Simulation summary

formula, system, functional, remark, result
O vacancy with added H and F near the interface of SiO2 on Si(001) (model 2), 0.8 Å into the Si from interface 1, r2SCAN, one site in one model; not checked against measurements, binding energy (positive if bound) relative to a free H atom and a free F atom (charge 0 before and after) 6.99 eV; binding energy (positive if bound) relative to a free H atom and a free F atom (Fermi level at the VBM of Si) 6.99 eV; binding energy (positive if bound) relative to a free H atom and a free F atom (Fermi level at mid-gap of Si) 6.99 eV; binding energy (positive if bound) relative to a free H atom and a free F atom (Fermi level at the CBM of Si) 6.99 eV
O vacancy with added H and F near the interface of orthorhombic Hf0.5Zr0.5O2(100) on amorphous SiO2, 0.3 Å into the orthorhombic Hf0.5Zr0.5O2 from interface 1, r2SCAN, one site in one model; not checked against measurements, binding energy (positive if bound) relative to a free H atom and a free F atom (Fermi level at mid-gap of orthorhombic Hf0.5Zr0.5O2) 7.45 eV; binding energy (positive if bound) relative to a free H atom and a free F atom (Fermi level at the CBM of orthorhombic Hf0.5Zr0.5O2) 7.99 eV
O vacancy with added H and F near the a-SiO₂/a-InGaZnO₄ interface, 3.3 Å into the amorphous InGaZnO4 from interface 1, HISS, one site in one model; includes a wider rearrangement of the stack; a lower structure may be missing; not checked against measurements, binding energy (positive if bound) relative to a free H atom and a free F atom (charge +2 before and after) 7.54 eV; binding energy (positive if bound) relative to a free H atom and a free F atom (Fermi level at the VBM of amorphous InGaZnO4) 7.54 eV; binding energy (positive if bound) relative to a free H atom and a free F atom (Fermi level at mid-gap of amorphous InGaZnO4) 7.54 eV
O vacancy with added H and F near the a-Al₂O₃/a-InGaZnO₄ interface, 5.1 Å into the amorphous Al2O3 from interface 1, HISS, one site in one model; not checked against measurements, binding energy (positive if bound) relative to a free H atom and a free F atom (charge +1 before and after) 6.87 eV; binding energy (positive if bound) relative to a free H atom and a free F atom (charge 0 before and after) 8.99 eV